Calculated properties

formula & space group & case & method & net magnetic moment μ [μB per atom] \\
\hline
(110) Co$_{2}$V$_{2}$O$_{7}$ surface & C2/m, monoclinic & 9.8 Å film & GGA-PBEsol & 0.55 \\